DFT results

Q: What does r²SCAN give for Al3Ag2IrZr2Hf (Amm2, orthorhombic)?
A: The minimum silver–aluminum bond distance d_min is 2.61 angstrom, the minimum iridium–aluminum bond distance d_min is 2.62 angstrom, the minimum hafnium–iridium bond distance d_min is 2.68 angstrom and the minimum zirconium–iridium bond distance d_min is 2.74 angstrom.

Q: What does r²SCAN give for In2Mg3Sr (C2/m, monoclinic)?
A: The nearest-neighbour In–In distance is 2.77 angstrom, the minimum magnesium–indium bond distance d_min is 2.86 angstrom and the minimum strontium–indium bond distance d_min is 3.52 angstrom.

Task: estimate the r²SCAN result for Pb2Cd2EuSr (P3m1, trigonal).
Answer: minimum cadmium–lead bond distance d_min 3.00 angstrom, minimum europium–cadmium bond distance d_min 3.32 angstrom and minimum strontium–cadmium bond distance d_min 3.36 angstrom

Task: estimate the r²SCAN result for Ni2Sr2AsP (P-6m2, hexagonal).
Answer: minimum nickel–arsenic bond distance d_min 2.30 angstrom, minimum nickel–phosphorus bond distance d_min 2.30 angstrom and minimum strontium–nickel bond distance d_min 3.18 angstrom